[r2SCAN] La3Rh2Ge4 (C2/m): plasma frequency ωp = 2.69 eV, rms band velocity at the Fermi level = 3.67 ×10⁵ m/s, λ × ρ0 = 27.7 ×10⁻¹⁶ Ω m², lowest plasma frequency ωp = 2.05 eV, Drude plasma energy (maximum over directions) = 3.08 eV, ρλ along the most favorable axis = 23.0 ×10⁻¹⁶ Ω m²
[r2SCAN] barium nickel platinum nitride Ba2NiPtN (P4/mmm): plasma frequency ωp = 3.03 eV, rms band velocity at the Fermi level = 5.12 ×10⁵ m/s, λ × ρ0 = 27.6 ×10⁻¹⁶ Ω m², lowest plasma frequency ωp = 1.88 eV, Drude plasma energy (maximum over directions) = 4.53 eV, ρλ along the most favorable axis = 12.3 ×10⁻¹⁶ Ω m²
[r2SCAN] europium digermanide (Cmmm): plasma frequency ωp = 3.76 eV, rms band velocity at the Fermi level = 5.34 ×10⁵ m/s, λ × ρ0 = 19.8 ×10⁻¹⁶ Ω m², lowest plasma frequency ωp = 2.91 eV, Drude plasma energy (maximum over directions) = 4.51 eV, ρλ along the most favorable axis = 14.7 ×10⁻¹⁶ Ω m²
[r2SCAN] La-Zn-Ga compound LaZn2Ga4 (Cmmm): plasma frequency ωp = 6.09 eV, rms band velocity at the Fermi level = 8.78 ×10⁵ m/s, λ × ρ0 = 12.9 ×10⁻¹⁶ Ω m², lowest plasma frequency ωp = 3.71 eV, Drude plasma energy (maximum over directions) = 7.14 eV, ρλ along the most favorable axis = 10.3 ×10⁻¹⁶ Ω m²
[r2SCAN] ordered Sr0.5Ca0.5Sn3 (R-3m): plasma frequency ωp = 3.34 eV, rms band velocity at the Fermi level = 5.58 ×10⁵ m/s, λ × ρ0 = 27.5 ×10⁻¹⁶ Ω m², lowest plasma frequency ωp = 3.20 eV, Drude plasma energy (maximum over directions) = 3.40 eV, ρλ along the most favorable axis = 26.4 ×10⁻¹⁶ Ω m²
[r2SCAN] Ta-Zn compound TaZn2 (Fd-3m): plasma frequency ωp = 4.15 eV, rms band velocity at the Fermi level = 5.09 ×10⁵ m/s, λ × ρ0 = 14.9 ×10⁻¹⁶ Ω m²
[r2SCAN] La-Ag-Al compound La5AgAl4 (P4/mmm): plasma frequency ωp = 2.60 eV, rms band velocity at the Fermi level = 3.74 ×10⁵ m/s, λ × ρ0 = 31.4 ×10⁻¹⁶ Ω m², lowest plasma frequency ωp = 1.98 eV, Drude plasma energy (maximum over directions) = 2.85 eV, ρλ along the most favorable axis = 25.7 ×10⁻¹⁶ Ω m²
[r2SCAN] KYbS2 (R-3m): plasma frequency ωp = 0.75 eV, rms band velocity at the Fermi level = 1.05 ×10⁵ m/s, λ × ρ0 = 131 ×10⁻¹⁶ Ω m², lowest plasma frequency ωp = 0.26 eV, Drude plasma energy (maximum over directions) = 0.90 eV, ρλ along the most favorable axis = 93.8 ×10⁻¹⁶ Ω m²
[r2SCAN+rVV10] Ba2Eu2Sb2O (I4/mmm): plasma frequency ωp = 0.56 eV, rms band velocity at the Fermi level = 2.32 ×10⁵ m/s, λ × ρ0 = 486 ×10⁻¹⁶ Ω m², lowest plasma frequency ωp = 0.38 eV, Drude plasma energy (maximum over directions) = 0.63 eV, ρλ along the most favorable axis = 433 ×10⁻¹⁶ Ω m²
[r2SCAN] palladium platinum telluride Pd8Pt2Te (C2/m): plasma frequency ωp = 3.21 eV, rms band velocity at the Fermi level = 2.42 ×10⁵ m/s, λ × ρ0 = 13.6 ×10⁻¹⁶ Ω m², lowest plasma frequency ωp = 2.96 eV, Drude plasma energy (maximum over directions) = 3.42 eV, ρλ along the most favorable axis = 12.3 ×10⁻¹⁶ Ω m²
[r2SCAN] lanthanum silver zinc fluoride LaAg2ZnF8 (P-1): plasma frequency ωp = 0.57 eV, rms band velocity at the Fermi level = 0.55 ×10⁵ m/s, λ × ρ0 = 88.9 ×10⁻¹⁶ Ω m², lowest plasma frequency ωp = 0.26 eV, Drude plasma energy (maximum over directions) = 0.87 eV, ρλ along the most favorable axis = 42.4 ×10⁻¹⁶ Ω m²
[r2SCAN] Mg-Ag-Sn compound Mg3Ag4Sn2 (C2/m): plasma frequency ωp = 5.00 eV, rms band velocity at the Fermi level = 9.09 ×10⁵ m/s, λ × ρ0 = 18.6 ×10⁻¹⁶ Ω m², lowest plasma frequency ωp = 4.67 eV, Drude plasma energy (maximum over directions) = 5.22 eV, ρλ along the most favorable axis = 17.1 ×10⁻¹⁶ Ω m²